- BaSrHf2O6 in P4/mmm, +2.4% uniaxial strain along [110], other dimensions held: DFT (PBEsol) average electron effective mass 0.47 m0
- orthorhombic KTlAl₂H₈ in #65: vdW-DF-cx average electron effective mass 0.34 m0
- tetragonal TiO₂ in #137, on the lattice of HfO2: WC average electron effective mass 0.70 m0; vs experiment: unstrained TiO2 (anatase, I41/amd): electron mass = 1 m_e (single crystal)
- layered Li2MnO3 in C2/m, -3% biaxial strain in the (001) plane: DFT-LDA (remark: doubtful) average electron effective mass 3.28 m0
- monoclinic ordered Cd₀.₇₅Zn₀.₂₅S in #6: GLLB-SC average electron effective mass 0.18 m0
- monoclinic Ge₃Sn₂SiN₈ in #6, +3% uniaxial strain along [100]: DFT (PBEsol) average electron effective mass 0.23 m0
- tetragonal LuAgS₂ in #141, +0.8% biaxial strain in the (100) plane: r2SCAN meta-GGA average electron effective mass 0.29 m0
- orthorhombic Ge₂N₂O in #36, -0.5% biaxial strain in the (001) plane: DFT (PBE) average electron effective mass 0.33 m0
- tetragonal NaLaTi₂O₆ in #121: DFT (PBE) (remark: doubtful) average electron effective mass 0.79 m0
- PbTi2SnO6 in R32: DFT (PBE) (remark: doubtful) average electron effective mass 0.76 m0
- orthorhombic As₂O₅ in #43: DFT (PBEsol) average electron effective mass 0.45 m0
- orthorhombic Cs₂TeSe₂ in #36, +1.6% uniaxial strain along [010], other dimensions held: GLLB-SC average electron effective mass 0.53 m0
- tetragonal Ca₂ScTaO₆ in #123: DFT (PBE) (remark: doubtful) average electron effective mass 0.44 m0
- Zr2S3Se in P3m1: PBE+D3(BJ) average electron effective mass 0.65 m0
- tetragonal K₃TaO₈ in #121, +1.5% biaxial strain in the (001) plane: r2SCAN meta-GGA average electron effective mass 1.46 m0
- monoclinic ScCu₃In₂O₆ in #12: r2SCAN meta-GGA average electron effective mass 0.56 m0
- TaSbO5 in C2/m: PBE+U average electron effective mass 0.40 m0
- Si2O3H2 in R-3: r2SCAN+D3(BJ) average electron effective mass 1.25 m0
- rhombohedral Cd₂Mg₂ZnTe₅ in #160: DFT (PBEsol) average electron effective mass 0.10 m0
- tetragonal Ag₂PbGeSe₄ in #82: DFT (PBE) average electron effective mass 0.47 m0
- monoclinic Al₆Se₅S in #8: r2SCAN+D4 (remark: doubtful) average electron effective mass 0.46 m0
- Cs2NaInCl6 in Fm-3m, -0.8% biaxial strain in the (001) plane: GLLB-SC average electron effective mass 0.56 m0
- trigonal ordered Cd₀.₅Zn₀.₅Te in #156, +0.8% biaxial strain in the (0001) plane: PBE+D3(BJ) average electron effective mass 0.08 m0
- Pb2ZrSnO6 in P4/mmm: r2SCAN+rVV10 average electron effective mass 0.29 m0